{"formula": "cubic Mn3ZnO4", "sg": "#215", "xc": "DFT-HSE06", "remark": "not the ground state; doubtful", "calculated E_gap [eV]": 0.60}
{"formula": "3C-SiC", "xc": "LAK", "calculated E_gap [eV]": 2.19, "experiment": "band gap 2.3 eV (3C, indirect)"}
{"formula": "cubic AgZnIn", "sg": "#216", "xc": "DFT (LDA)", "calculated E_gap [eV]": 0.00}
{"formula": "tetragonal CaAgAs", "sg": "#139", "case": "on the lattice of CaLiAs", "xc": "DFT (LDA)", "calculated E_gap [eV]": 0.00}
{"formula": "2H-MoTe2", "case": "-3% biaxial strain in the (0001) plane", "xc": "DFT-HSE06", "calculated E_gap [eV]": 1.11, "experiment": "unstrained MoTe2 (2H, P63/mmc): band gap 1.0 eV (indirect, bulk)"}
{"formula": "TiPdAl", "sg": "P-62m", "xc": "DFT-HSE06", "calculated E_gap [eV]": 0.00}
{"formula": "chalcopyrite ZnGeAs2", "xc": "DFT-HSE06", "calculated E_gap [eV]": 0.97, "experiment": "band gap 1.15 eV"}
{"formula": "tetragonal Al3BP4", "sg": "#115", "xc": "r2SCAN0", "calculated E_gap [eV]": 2.55}
{"formula": "NiMgGe", "sg": "P4/nmm", "case": "on the lattice of NiAlGe", "xc": "DFT-HSE06", "calculated E_gap [eV]": 0.00}
{"formula": "tetragonal ordered CdSe0.5S0.5", "sg": "#115", "xc": "DFT-HSE06", "calculated E_gap [eV]": 1.73}
{"formula": "cristobalite-type BPO4", "case": "at 4 GPa", "xc": "DFT-r2SCAN", "calculated E_gap [eV]": 8.53}
{"formula": "monoclinic SrGeS2", "sg": "#6", "xc": "ωB97X", "calculated E_gap [eV]": 5.37}
{"formula": "zincblende Si0.5Ge0.5", "case": "+0.75% uniaxial strain along [110]", "xc": "DFT-HSE06", "calculated E_gap [eV]": 1.07, "experiment": "Si0.5Ge0.5 (alloy, amorphous): optical gap 1.43 eV (film, hydrogenated a-Si,Ge:H, about 50 at.% Ge, magnetron sputtered, Tauc plot)"}
{"formula": "PdNi3Si2", "sg": "P4mm", "xc": "DFT-PBEsol", "calculated E_gap [eV]": 0.00}
{"formula": "tetragonal V2Mn", "sg": "#139", "case": "-1.5% biaxial strain in the (110) plane", "xc": "HISS", "calculated E_gap [eV]": 0.00}
{"formula": "hexagonal InGeSb", "sg": "#186", "xc": "DFT (LDA)", "calculated E_gap [eV]": 0.00}